DFT results

LAK with a full core hole on r²SCAN geometries gives an O atom (neighbours Zn at 1.86 Å (which has 3 O), Ga at 1.93 Å (4 O), Ga at 1.98 Å (5 O); 3.73 Å from the defect) at an O vacancy (charge +2; the missing O was bonded to 2 In and 1 Zn; nearest metals In at 2.5 Å, Zn at 2.6 Å, In at 2.7 Å, Ga at 3.3 Å and Ga at 3.6 Å) in a-InGaZnO₄ at a low density of 4.75 g/cm³ (broadening = 1 eV, energy calibrated to expt. ZnO peak) (remark: not checked against measurements; a learned potential made the glass; the structure isn't a minimum in HSE06; includes a lasting rearrangement of the glass) an O K-edge absorption cross section at the 1st of 2 peaks of 1.49 Mb and an O K-edge absorption cross section at the 2nd of 2 peaks of 0.48 Mb.

r²SCAN with half a core hole gives an O atom (neighbours Ga at 1.84 Å (which has 4 O), In at 2.07 Å (5 O), In at 2.16 Å (6 O)) in amorphous In-Ga-O with In:Ga = 1:2 (undefected host, quenched structure no. 7, broadening width 1 eV, energies corrected to reproduce the experimental peak in ZnO) (remark: not checked against measurements; a learned potential made the glass) an O K-edge absorption cross section at the 1st of 3 peaks of 1.01 Mb, an O K-edge absorption cross section at the 2nd of 3 peaks of 1.06 Mb and a photoabsorption cross-section σ at the 3rd of 3 O K-edge peaks of 0.89 Mb.